hybrid DFT (HSE06) gives Ca₂MnGeO₆ (#14) a maximum absolute local magnetic moment on Mn (atomic-sphere integration) of 2.62 μB. DFT (r2SCAN) gives La2MgRh4Bi3 (P-4m2) a Re(ε) at 633 nm of 4.6 and an absorptive part ε2 of the complex permittivity for 633 nm light of 18. hybrid DFT (HSE06) predicts that niobium(V) bromide (NbBr₅) (#2) has a calculated minimum direct band gap of 2.50 eV, a calculated SOC-corrected band gap of 2.27 eV and a calculated minimum direct band gap with spin-orbit coupling of 2.36 eV. As measured, NbBr5 (phase not stated) has a band gap of 2.0 eV. DFT (r2SCAN) predicts that yttrium silver sulfide (YAgS₂) (#10) has a silver 4d occupation number per atom of 9.8, a barycentre of the filled part of the Ag 4d band referenced to the valence band edge Ev of -3.08 eV, an yttrium 4d occupation number per atom of 1.8, a sulfur 3p occupation number per atom of 4.9 and a barycentre of the filled part of the S 3p band referenced to the valence band edge Ev of -2.43 eV. r2SCAN + spin-orbit coupling predicts that AgAl5Se8 (P-42m) has an energy separation of the spin-split valence bands of 0.00 meV and a magnitude of the conduction-band spin splitting of 0.00 meV. DFT (r2SCAN) gives Y3RhO6 (R-3) a compression modulus of 153 GPa. DFT (r2SCAN) gives Y4RuIr3 (P4/mmm) an unscreened Drude plasma energy of 4.60 eV, a minimum unscreened plasma energy over polarizations of 4.54 eV, an energy of the lowest-lying plasmon of 11.41 eV, a −ε′/ε″ (633 nm) of 0.66, a solar absorptance at zero transmittance of 37 % and a visible light transmission (VLT) through a 10 nm film of 44 %. DFT (r2SCAN) predicts that Ce₂Ir₃Be intermetallic (#166) has an unscreened Drude plasma energy of 2.62 eV, a minimum unscreened plasma energy over polarizations of 2.22 eV, an energy of the lowest-lying plasmon of 14.63 eV, a solar absorptance at zero transmittance of 39 %, a visible light transmission (VLT) through a 10 nm film of 15 % and a spectral extent of optical hyperbolicity of 0.00 eV.